Compound	Case	Method	Remark	Ead (negative values indicate attraction to the surface) [eV]
SiH3(NMe2) adsorbed on Si(100)-(2×1), with one F on each dimer atom	0.85 intact molecules per nm²	RPBE-D3//r2SCAN+rVV10	not checked against measurements; at best metastable, as a reacted form is lower in r2SCAN+rVV10	-0.37